formula  space group  method  ρ<sub>calc</sub> [g/cm^3]  ΔE vs. competing phases [meV per atom]  cohesive energy of the solid [eV atom⁻¹]
CuBeScS3  R3m  r²SCAN  3.50  44  4.79